Computed values

Calculations on Rb4HgGa12Sb6P4 in I-43m with hybrid DFT (HSE06) yield a calculated smallest direct gap of 1.24 eV. Calculations on the (0001) facet of Mg$_3$Sb$_2$ in P-3m1 with DFT (r2SCAN) yield an ionization energy of 4.08 eV. In the lab, Mg3Sb2 (P-3m1) shows an ionisation energy of 3.8 eV (photoemission threshold).